Calculated properties

## AlN, pair made of B on the Al site and the N vacancy, charge 0, spin 1/2, about Cs symmetry, nucleus: Al with 4 N at 1.88 to 1.91 Å, 2.87 Å from the atom with the most spin, mean of 2 alike, the lower in isotropic coupling's size of 2 such
HSE06 results
²⁷Al quadrupolar coupling constant: 2.35 MHz
EFG asymmetry (V_xx − V_yy)/V_zz: 0.78
Voronoi spin population of the atom: 0.014 electrons
local s-channel spin population (PAW-sphere projection): 0.002 electrons
p contribution to the site's PAW-sphere spin magnetisation: 0.004 electrons
atomic d spin population ρ_d (PAW sphere): 0.002 electrons

## alpha-Al2O3 (space group R-3c), Si on Al's site next to Zn on Al's site, charge -1, spin 1/2, about C1 symmetry, nucleus: Al with 6 O at 1.84 to 1.97 Å, 3.37 Å from the atom with the most spin
DD-PBE0 on HSE06 geometries results
remark: this charge is never the stable one
²⁷Al quadrupolar coupling constant: 2.65 MHz
Voronoi spin population of the atom: 0.005 electrons